## NiCu5 (P-3m1), (11-20) surface, 5.0 Å film
HSE06 hybrid DFT results
theoretical band gap: 0.0 eV

## β-PtO2 (Pnnm), (100) surface, 8.9 Å film
HISS results
theoretical smallest direct gap: 0.999 eV

## orthorhombic Rb₂Ag₂HfS₄ (C222, No. 21), Sr_{Rb} center, 1-in-8 replacement
HSE06 hybrid DFT results
remark: doubtful
net spin moment of the cell: 0.500 μB
largest spin moment on one atom: 0.032 μB

## tetragonal SrCuO₂, Te_{Cu} center, 1-in-8 replacement
HSE06 hybrid DFT results
remark: doubtful: the average over energy may be far from the value at the Fermi level itself, and can even change the other way
density of states within about 0.4 eV of the Fermi level: 0.111 states/eV per atom

## BeHg3S4 (Amm2)
r2SCAN meta-GGA results
hole mass (harmonic mean over directions): 0.215 m_e

## Zn2SiO4 (I-42d)
HSE06 hybrid DFT results
onset of strong absorption (10 per μm): 6.159 eV
reflectance at 589 nm: 6.427 %
refractive index at 589 nm: 1.679
extinction coefficient at 589 nm: 0.000
refractive index at 193 nm: 1.854
extinction coefficient at 193 nm: 0.172
observed: Zn2SiO4 (willemite): refractive index 1.691 (natural mineral)

## monoclinic Hf₂Co₄Ga₃ (C2/m, No. 12), (110) face, 11.1 Å slab
PET-OMat-S (machine-learned potential) results
surface energy: 1.8 J/m2

## Sr2AuBi (Fm-3m), (110) surface, 8.3 Å film
PET-OMAD-S (machine-learned potential) results
surface energy: 0.5 J/m2

## tetragonal Ca₂ZnGa₄Al₃ (P4̄m2, No. 115), Cd_{Zn} center, 1-in-4 replacement
WC results
density of states within about 0.4 eV of the Fermi level: 0.223 states/eV per atom

## cubic NbNiCuAl (F4̄3m, No. 216)
SevenNet-0 (machine-learned potential) results
lowest optical phonon at the zone centre (negative if imaginary): 74.55 cm⁻¹

## trigonal Hf₂NbS₃Te₃ (P3m1, No. 156), Hfᵢ⁰ center, cell size N_atoms = 36
r2SCAN+D3(BJ) results
largest shift of a host atom: 0.490 Å

## MgBi2O4 (C2/m), (010) surface, 5.0 Å film
HSEsol results
electron affinity: 3.2 eV

## rhombohedral Ca₂Y₂Au₃ (R3̄m, No. 166)
PET-MAD-S 1.6 (machine-learned potential) results
shear modulus (Hill average): 22.50 GPa
Young's modulus (Hill average): 59.08 GPa
elastic constant C11: 81.65 GPa
elastic constant C12: 39.25 GPa
elastic constant C13: 38.22 GPa
elastic constant C33: 78.73 GPa

## orthorhombic Mg₂Zn₃S₅ (Imm2, No. 44), (100) face, 3.9 Å slab
HSE06 hybrid DFT results
ionization energy: 7.1 eV

## Mn2Fe2Co (I4/mmm), neutral Co-on-Fe antisite, 25-atom cell, from the pure elements
DFT (PBEsol) results
remark: doubtful: the cells may be in different spin or electronic states, so their differences needn't come from the stated change
defect formation energy: 0.2 eV

## rhombohedral CdHg₂Zn₂S₅ (R3m, No. 160)
Stillinger-Weber (force field) results
remark: without LO-TO splitting
top optical phonon: 447 cm-1